Calculated properties

crystal & space group & system & method & remark & result \\
\hline
CoNi₃TaZr & Cm & Cm site ordering, fraction of unlike pairs = 42% & SevenNet-0 (machine-learned potential) & - & shear modulus (Hill average) 47.75 GPa; Young's modulus (Hill average) 132.1 GPa; highest zone-centre vibration of the computed cell 333.2 cm⁻¹; energy relative to the R3m order -4.594 meV/atom; Poisson's ratio (Hill average) 0.383; longitudinal speed of sound in a polycrystal 4.902 km/s \\
Hf₂N₂Se & P3̄m1 & - & HSE06+BSE & - & median energy of the optical transitions 5.734 eV \\
Co₂In₃MnS₈ & R3̄m & - & r²SCAN & - & density of states within about 0.4 eV of the Fermi level 0.183 states/eV per atom; spin polarisation near the Fermi level 59.98 %; largest spin moment on one atom 4.030 μB \\
Co₂FeHf₃ & P3̄m1 & sheared by +6.75% between the [112̄0] and [11̄00] axes & PBEsol+DMFT & - & largest lasting moment of a d shell in the paramagnet 0.483 μB; largest instantaneous moment of a d shell 1.687 μB; mass enhancement of the quasiparticles 1.656 \\
CoIr₉Ru₂ & P4/mmm & (100) plane strained biaxially by +0.5% & r²SCAN & - & density of states within about 0.4 eV of the Fermi level 0.905 states/eV per atom; spin polarisation near the Fermi level -2.48 % \\
Au2SiSe3 & Cmc21 & - & LDA & doubtful: it relaxed to a cell whose proportions differ from the given one's by over 8% & mean electron mass 0.23 m_e \\
AlAs₄In₂Y & I4/mmm & - & SCAN+rVV10 & - & density of states within about 0.2 eV of the Fermi level 0.340 states/eV per atom \\
Ni₂Pd₉Se & P4/mmm & - & SOGGA11 & doubtful & net moment 0.25 μB/atom \\
PtRuW₂ & Pmmm & - & LDA & - & calculated band gap 0.00 eV \\
HfNbSnTi & P4mm & (001) plane strained biaxially by -0.8% & PET-OMAD-S (machine-learned potential) & - & energy relative to the unstrained cell 1.399 meV/atom; mean in-plane stress, positive in tension -1.478 GPa \\
Ag₄GeSe₂SiTe₄ & Cm & - & PBEsol & - & volume 27.9 Å³/atom \\
Pd₃V₂ & I4/mmm & +3% uniaxial deformation along [110], cell otherwise fixed & BLYP & - & density of states within about 0.2 eV of the Fermi level 1.079 states/eV per atom \\